Q: What does PBE give for an ordered NaCl₀.₂Br₀.₈(100) slab in I4/mmm (6.3 Å thick layer)?
A: The theoretical band gap is 3.32 eV.